Simulation summary

[r2SCAN+SOC] TiTaCu2 [P-6m2] (remark: doubtful: it includes the strain energy of another functional's geometry): E_f = 0.23 eV atom⁻¹
[DFT (PBEsol)] Ga2AlP2Sb [P3m1]: E_f = -0.29 eV atom⁻¹